{"formula": "lithium technetium oxide Li₂TcO₃", "sg": "C2/m", "xc": "r²SCAN linear response", "width of the magnon spectrum calculated by linear response [meV]": 374, "paramagnetic Curie temperature θp from linear-response theory [K]": -1565, "magnon velocity vm calculated by the linear-response method [km s⁻¹]": 176.6}